- B₆O₁₃Zn₄ (space group I-43m), cadmium substituting for zinc, 1-in-8 replacement: SCAN+rVV10 calculated largest energy gap near the Fermi level 3.718 eV, calculated HOMO-LUMO gap 3.718 eV; vs experiment: undoped B6O13Zn4 (I-43m): band gap 5.8 eV